(101)-oriented alpha-cristobalite SiO₂ with 4.9 Q3 Si-OH surface sites per nm², band of the bend of OH bonded to Si (one mode per cell) at the reacting site after the step O-H* + RuCp2 → O-Ru(C5H5)* + CpH, supercell cross-section 1.6 nm² / r2SCAN+rVV10 (remark: not checked against measurements; the product may have lower forms) / IR intensity per cell with the field normal to the surface: 38 km/mol